Simulation summary

formula, symmetry, expt., functional, energy of formation [eV per atom]
Al1 Li2 N1 O1, R3m, -, r2SCAN, -1.77
Ca3 F12 Li2 Mg2, I4_1/acd, -, r2SCAN, -3.85
Mn4 Ni5 Sb4, P-43m, -, r2SCAN, -0.31
H2 O2 Zn1, P2_12_12_1, formation enthalpy -644 kJ/mol (orthorhombic), r2SCAN, -1.28
Ba1 Cs1 Ge4 Rh4, Cmmm, -, r2SCAN, -0.63
Cl1 Rh1 Te1, P-3m1, -, r2SCAN+rVV10, -0.69
Ge1 Pt1 Rh1, Pnma, -, r2SCAN, -0.43
Sr2InN, Cmcm, -, r2SCAN+rVV10, -0.68
inverse perovskite La3InO, -, -, r2SCAN+rVV10, -1.63
SrY2S4, Fd-3m, -, r2SCAN, -2.38
rock-salt RbH, Fm-3m, formation enthalpy -54.3 kJ/mol, r2SCAN+rVV10, -0.28
Au1 Ga1 Pd1 Zn1, P4/nmm, -, PBE, -0.36
Bi2 Pb1 Pt2 Sb1, Pm, -, r2SCAN+rVV10, -0.31
Cd3 Mg1 S4, P-43m, -, BEEF-vdW, -0.70
Ag8 Cr3 O13, P-4, -, r2SCAN+U, -0.94
Ca2Pt, P-62m, -, r2SCAN, -0.80
Hf1 Si3, Cmcm, -, r2SCAN, -0.31
Na1 O2 Y1, C2/c, -, r2SCAN, -3.05
Pt1 Sc1 Zn1, Pnma, -, r2SCAN, -0.99
Ge1 Li1 Ru1, P4/nmm, -, PBEsol, -0.21
H5 La5 Na1 S4, R3m, -, r2SCAN, -1.54
Ac2 O4 Zn1, I4/mmm, -, r2SCAN, -2.96
Al5 Cu1 Zr1, P4/mmm, -, r2SCAN, -0.30
N2 Os1 Re4 Ti1, P3m1, -, PBEsol, -0.52